First-principles data

r2SCAN meta-GGA predicts that a Ga atom (bonded to 4 O; 4.00 Å from the defect) at an O vacancy (charge +2; the missing O was bonded to 3 Ga; nearest metals Ga at 1.7 Å, Ga at 2.3 Å, Ga at 2.3 Å, Ga at 3.4 Å and Ga at 3.6 Å) in In-Ga-Zn oxide (amorphous, 1:4:1 metal atomic ratio) (remark: not checked against measurements; a learned potential made the glass; without the cell's charged background, about 0.2 eV higher per unit of positive charge; with the core hole its sign may differ) has an initial-state Ga 1s core-level shift (CLS) from the mean Ga binding energy in the defect-free film of 0.09 eV and a defect-induced initial-state shift in the Ga 1s binding energy of the same atom of 0.06 eV.
r2SCAN meta-GGA predicts that a Ga atom (bonded to 5 O; to 4 O without the defect; 2.56 Å from the defect) at interstitial H (charge -1; as a hydroxyl; nearest metals Ga at 2.5 Å, Ga at 2.6 Å, In at 2.6 Å, Ga at 2.8 Å and In at 2.8 Å) in non-crystalline In-Ga oxide of metal composition In:Ga = 1:2 (remark: not checked against measurements; a learned potential made the glass; metals trap two of the electrons, and in HSE06 such forms are almost never as stable as charge +1; includes a lasting rearrangement of the glass; without the cell's charged background, about 0.2 eV higher per unit of positive charge; with the core hole its sign may differ) has an initial-state Ga 1s core-level shift (CLS) from the mean Ga binding energy in the defect-free film of 0.32 eV and a defect-induced initial-state shift in the Ga 1s binding energy of the same atom of 0.14 eV.
r2SCAN meta-GGA gives a Ga atom (bonded to 4 O; 2.69 Å from the defect) at an O vacancy holding two H (charge +2; as one H on metal and a hydroxyl; the missing O was bonded to 3 Ga; nearest metals Ga at 1.8 Å, Ga at 2.0 Å, Ga at 2.2 Å, Ga at 3.1 Å and Zn at 3.6 Å) in non-crystalline Ga-Zn oxide of metal composition Ga:Zn = 5:1 (remark: not checked against measurements; a learned potential made the glass; without the cell's charged background, about 0.2 eV higher per unit of positive charge; with the core hole its sign may differ) an initial-state Ga 1s core-level shift (CLS) from the mean Ga binding energy in the defect-free film of 0.20 eV and a defect-induced initial-state shift in the Ga 1s binding energy of the same atom of 0.17 eV.
r2SCAN meta-GGA gives a Ga atom (bonded to 4 O; 3.19 Å from the defect) at an O vacancy holding two H (charge +2; as one H on metal and a hydroxyl; the missing O was bonded to 1 Ga and 3 Zn; nearest metals Ga at 1.7 Å, Zn at 2.1 Å, Zn at 2.3 Å, Zn at 2.9 Å and Ga at 3.4 Å) in non-crystalline Ga-Zn oxide of metal composition Ga:Zn = 1:2 (remark: not checked against measurements; a learned potential made the glass; without the cell's charged background, about 0.2 eV higher per unit of positive charge; with the core hole its sign may differ) an initial-state Ga 1s core-level shift (CLS) from the mean Ga binding energy in the defect-free film of -0.27 eV and a defect-induced initial-state shift in the Ga 1s binding energy of the same atom of 0.09 eV.
r2SCAN meta-GGA predicts that a Ga atom (with a share of the trapped electrons; neighbours O at 1.94, 2.01 and 2.07 Å; nearest metal Zn at 2.46 Å; 1.85 Å from the defect) at an O vacancy holding one H (charge -1; as H on metal; the missing O was bonded to 1 In, 1 Ga and 1 Zn; nearest metals Zn at 1.7 Å, Ga at 1.9 Å, In at 2.6 Å, Ga at 3.0 Å and Ga at 3.4 Å) in amorphous In-Ga-Zn oxide (In:Ga:Zn = 1:2:1) (remark: not checked against measurements; a learned potential made the glass; it may ionize in a larger cell; metals trap two of the electrons, and in HSE06 such forms are almost never as stable as charge +1; without the cell's charged background, about 0.2 eV higher per unit of positive charge; with the core hole its sign may differ) has an initial-state Ga 1s core-level shift (CLS) from the mean Ga binding energy in the defect-free film of -0.13 eV and a defect-induced initial-state shift in the Ga 1s binding energy of the same atom of -0.40 eV.
r2SCAN meta-GGA gives a Ga atom (bonded to 4 O; 3.87 Å from the defect) at interstitial H (charge +1; as a hydroxyl; nearest metals In at 2.4 Å, Ga at 2.4 Å, Ga at 2.5 Å, In at 2.6 Å and In at 3.8 Å) in non-crystalline In-Ga oxide of metal composition In:Ga = 1:1 (remark: not checked against measurements; a learned potential made the glass; without the cell's charged background, about 0.2 eV higher per unit of positive charge; with the core hole its sign may differ) an initial-state Ga 1s core-level shift (CLS) from the mean Ga binding energy in the defect-free film of 0.02 eV and a defect-induced initial-state shift in the Ga 1s binding energy of the same atom of 0.12 eV.
r2SCAN meta-GGA gives a Ga atom (bonded to 4 O; 3.66 Å from the defect) at an O vacancy (charge +2; the missing O was bonded to 2 Ga and 1 Zn; nearest metals Ga at 2.0 Å, Ga at 2.4 Å, Zn at 2.7 Å, Ga at 3.5 Å and Ga at 3.7 Å) in non-crystalline Ga-Zn oxide of metal composition Ga:Zn = 1:1 (remark: not checked against measurements; a learned potential made the glass; without the cell's charged background, about 0.2 eV higher per unit of positive charge; with the core hole its sign may differ) an initial-state Ga 1s core-level shift (CLS) from the mean Ga binding energy in the defect-free film of 0.64 eV and a defect-induced initial-state shift in the Ga 1s binding energy of the same atom of 0.53 eV.
r2SCAN meta-GGA predicts that a Ga atom (bonded to 4 O; 2.85 Å from the defect) at an O vacancy holding one H (charge +1; as H on metal; the missing O was bonded to 2 In and 1 Ga; nearest metals Ga at 1.9 Å, In at 1.9 Å, In at 2.5 Å, Ga at 2.9 Å and Zn at 3.0 Å) in amorphous In-Ga-Zn oxide (In:Ga:Zn = 2:3:1) (remark: not checked against measurements; a learned potential made the glass; without the cell's charged background, about 0.2 eV higher per unit of positive charge; with the core hole its sign may differ) has an initial-state Ga 1s core-level shift (CLS) from the mean Ga binding energy in the defect-free film of 0.07 eV and a defect-induced initial-state shift in the Ga 1s binding energy of the same atom of 0.13 eV.